Computed values

DFT (PBEsol) gives vacancy-ordered double perovskite cesium tellurium iodide (+2% axial strain in the [111] direction) a direction-averaged optical dielectric constant of 5.809 and an orientationally averaged refractive index in the long-wavelength limit of 2.410.